We ran DFT-r2SCAN on an O vacancy holding one H in amorphous In-Ga-Zn oxide (In:Ga:Zn = 10:1:1) (charge 0, with H bonded to Ga at 1.64 Å, In at 2.16 Å, and 2.61 Å from the nearest O) (remark: a learned potential made the glass) and found that its Bader charge of H is -0.50 e.

We ran RPBE on rescaled r2SCAN geometries on the substitutional Mo-P pair (both on Cu sites) in cubic copper (space group Fm-3m, cubic) (supercell size: 108 sites) (remark: the same calculation in r2SCAN missed its lab check on indium's pairs in Cu and Ag) and found that its binding energy (of the most stable configuration found, positive if they attract) is 0.466 eV.

When Sr-doped polar orthorhombic Hf0.5Zr0.5O2 (Pca2₁) with Sr on 3.12% of cation sites and charge-compensating vacancies on 1.56% of O sites ((001) film, -1% biaxial strain, Zr16Hf15SrO63 SQS cell, single domain, axis 1 = long axis, axis 3 ∥ P (fluorite reference)) is calculated with r2SCAN+rVV10 (remark: not checked against measurements), the piezoelectric constant d33,f of a clamped film (along its normal) is -3.20 pm/V.

We ran DFT-PBEsol on the band of the twist of CH2 bonded to two C (one mode per cell) at the reacting site after the step O-H* + Si(nPr)Cl3 → O-Si(nPr)Cl2* + HCl on amorphous SiO2 with 4.1 OH per nm² (1.5 nm² cell) (remark: not checked against measurements; one small patch, and a learned potential made the glass; the product may have lower forms) and found that its infrared intensity (per cell, field normal to the surface) is 0.0 km/mol.

When Ce-doped polar orthorhombic Hf0.25Zr0.75O2 (Pca2₁) with Ce on 6.25% of cation sites (no applied stress, one quasirandom Zr23Hf7Ce2O64 supercell, single-domain homogeneous reversal by way of the T phase (P4_2/nmc)) is calculated with r2SCAN+rVV10, the mean travel of the anions relative to the cations is 0.560 Å and the effective charge of an anion over its travel is -1.96 e.

We ran transition-state theory on optB88-vdW//r2SCAN+rVV10 on the reaction O-H* + HfCl4 → O-HfCl3* + HCl at a full inhibitor layer of bis(dimethylamino)dimethylsilane (bound by SiMe2(NMe2)2 + H* → SiC4H12N* + C2H7N; 1.8 per nm²), less one molecule per cell, on amorphous Al2O3 with 7.2 OH/nm² (in-plane cell area 1.11 nm², pressure of the gas 10 Pa) (remark: not checked against measurements; one patch of a glass that a learned potential made; the slab has a lower form; with estimated vibrations) and found that its log10 of the net rate per site in s⁻¹, ignoring competing reactions (150 °C) is 1.9, its log10 of the net rate per site in s⁻¹, ignoring competing reactions (250 °C) is 3.8 and its log10 of the net rate per site in s⁻¹, ignoring competing reactions (350 °C) is 4.1.

We ran r2SCAN+rVV10 on a slab model of the orthorhombic Pca21 HfO2 (110) surface (free-standing, 8 cation layers) (polar axis ∥ c, double-sided H2O adsorption at 1 per 36 Å² per face) (remark: not checked against measurements; sensitive to the arrangement of H; the k-mesh can miss a band edge) and found that its electron affinity (from the bulk band edge, mean of both faces) is 1.50 eV.

When the gas-phase dissociative electron attachment e⁻ + MeOCH2CH2OMe → CH3OCHCH2OCH3⁻ (as loosely held pieces) + H (parent molecule: 1,2-dimethoxyethane) is calculated with B2GP-PLYP-D3(BJ)//ωB97X-D3(BJ) (remark: not checked against measurements), the thermochemical threshold energy at 0 K is 2.62 eV.

When gaseous AlHI (name: hydridoiodoaluminium) is calculated with CCSD(T)//ωB97X-D3(BJ), the adiabatic ionization energy is 7.11 eV.

We ran HSE06 on r2SCAN geometries on a Ga atom (bonded to 5 O; 3.39 Å from the defect) at interstitial H (charge -1; as H on metal; nearest metals Ga at 1.7 Å, In at 2.0 Å, In at 2.4 Å, In at 3.2 Å and Ga at 3.4 Å) in amorphous InGaZnO4 of low density (4.75 g/cm³) (remark: such values missed their lab check; a learned potential made the glass; usually not the lowest form at this charge) and found that its quadrupole coupling C_Q of ⁷¹Ga is 13.7 MHz.

We ran DFT-r2SCAN on the hcp Ru(0001) / C49 HfSi2(001) junction (listed from the bottom up, matched at 17:4 surface cells, strained by up to 1.8%, each crystal's close-packed rows turned from the last one's by 11°) (remark: this method missed its lab check; an idealized interface) and found that its work of adhesion (between the lower Ru and the upper HfSi2) is 3.66 J/m².

We ran DFT-r2SCAN on an interstitial O2 molecule in amorphous In-Ga-Zn oxide (In:Ga:Zn = 4:1:1) (at a site beside a void where it rests at charge 0 as a triplet O2 molecule, with O bonded to no metal, and O bonded to In at 2.59 Å) (remark: a learned potential made the glass; not checked against measurements, and a related check on crystals missed; one site in one model) and found that its effective correlation energy U is 0.47 eV.